At the r2SCAN level, diffusion of the interstitial N along the (114)[1-10] symmetric tilt grain boundary in C11b MoSi2 (remark: not checked against measurements) shows a defect segregation energy, E_seg, from the MoSi₂ bulk to the boundary (negative for attraction) of -2.58 eV.